Calculated properties

Calculations on HoBiCd2O6 in R3 with PBEsol yield an electronic permittivity of 5.53, a lowest optical vibration at Γ of 88 cm⁻¹ and a highest vibration at Γ, with the longitudinal shift of 624 cm⁻¹.
With r²SCAN, we obtain for L12 ScPt$_3$ in #221 a phonon-limited resistivity at 300 K of 16 μΩ cm.
Calculations on ScTiNi$_2$P$_2$ in #11 with r²SCAN (remark: the magnetic order is undecided) yield a largest atomic moment of 0.35 μB, a magnetisation of 0.11 T, a size of the spin polarisation at Fermi level of 7 % and a lead of parallel spins over the best other order of 1 meV per magnetic atom.
With HSE06, we obtain for LiBi$_2$InTe$_4$ in #166 a calculated least direct gap of 0.49 eV.
Calculations on rocksalt yttrium phosphide in #225 with r²SCAN yield a phonon-limited resistivity at 300 K along the best direction in r2SCAN of 34.50 μΩ cm, a ratio of the highest to the lowest resistivity by direction in r2SCAN of 1, a phonon-limited resistivity at 77 K by Ziman's formula in r2SCAN of 2.62 μΩ cm, a rise of the phonon-limited resistivity with temperature at 300 K in r2SCAN of 0.406 % per K, a Drude lifetime of the electrons at 300 K in r2SCAN of 49.6 fs and a plasma energy in r2SCAN of 1.69 eV.
Calculations on Zr$_6$TcSb$_2$ in #189 with r²SCAN yield a density of 7.51 g/cm³, an energy above competing phases of 10 meV/atom, a cohesive energy of 5.64 eV/atom and a states at Fermi level of 0.87 per eV per atom.
Calculations on BaAu$_4$Sb$_2$ in #166 with r2SCAN+rVV10 yield a density of 11.49 g/cm³, a cohesive energy of 3.67 eV/atom and a states at Fermi level of 0.226 per eV per atom.
Calculations on MgN2 in I4/mmm with r²SCAN yield a density of 2.92 g/cm³, an energy above competing phases of 705 meV/atom, a cohesive energy of 3.58 eV/atom and a states at Fermi level of 0.41 per eV per atom.